Simulation summary

Task: estimate the HSE06 result for La on Pb's site in rock-salt PbSe (Fm-3m) (with the pure elements as reservoirs) (remark: a hybrid suits this metal reservoir poorly; not checked against measurements).
Answer: defect formation energy E^f for a mid-gap Fermi level -4.11 eV, energetically most favorable charge state, Fermi level halfway between VBM and CBM 1 e and formation energy (charge +1, Fermi level at VBM) -4.47 eV

Q: What does rev-vdW-DF2 with HSE06 band edges give for an iron interstitial defect (Fe_i) in cubic ceric oxide (each chemical potential set to the energy per atom of the pure element) (remark: a lower state may be missing; not checked against measurements)?
A: The defect formation energy E^f for a mid-gap Fermi level is 1.18 eV and the energetically most favorable charge state, Fermi level halfway between VBM and CBM is 1 e.